First-principles data

We ran PBEsol on MnGaSe2I in P2/m (remark: not the ground state) and found that its mean bond length between the I site and its 4 nearest neighbours is 2.893 Å.